{"formula": "amorphous Co66B34", "xc": "DFT-r2SCAN", "remark": "a learned potential made the glass", "harmonic heat capacity at 500 K [J/g·K]": 0.539, "harmonic heat capacity at 600 K [J/g·K]": 0.552}